First-principles data

formula; symmetry; case; method; magnetic moment [Bohr magnetons per atom]
Ag3IrPt4; P3m1; -; r2SCAN meta-GGA; 0.1
CoMoRu3Ti3; P4mm; -; DFT-LDA; 0.2
Co4Fe3Pt; P4/mmm; -; AM05; 1.9
MoVSeTe3; P3m1; -; PBEsol+SOC; 0.1
Ti2CrIr2CuGa2; P-4m2; -; DFT (PBEsol); 0.1
SrVNiAs2; I-4m2; -; DFT (PBEsol); 0.2
GaMnRuZn; F-43m; ↑↑↓↓; DFT (PBEsol); 0.0
MnNiO8Te2; P-3m1; with the lattice vectors of MnNiSe2O8; HSE12s; 0.6
BiSe4V; C2/m; -; HSE06+D3(BJ); 0.1
Al2Co2NiRu; P3m1; external pressure of 2.5 GPa; DFT (PBEsol); 0.3
CuNpOP; P4/nmm; uniaxial [001] strain of +1.6%; r2SCAN meta-GGA; 0.8
Cu3Ti4W; P4/mmm; biaxially strained by -3% in the (100) plane; DFT (PBEsol); 0.2
Au4MnTiZn2; P4/mmm; -; r2SCAN meta-GGA; 0.5
Co2Cu2In3Sn; Pmm2; with the lattice vectors of Cu2Au2In3Sn; r2SCAN meta-GGA; 0.4
Ni7Pt; P-6m2; uniaxially strained by +1.5% along [11-20], zero transverse strain; r2SCAN meta-GGA; 0.7
Au2CoInPd; P3m1; -; HISS; 0.0